| formula | space group | system | functional | D(E) averaged from about 0.4 eV below to about 0.4 eV above E_F [states/eV per atom] |
|---|---|---|---|---|
| Sb3B5N8 | Pmm2 | at 1 GPa | DFT (LDA) | 0.314 |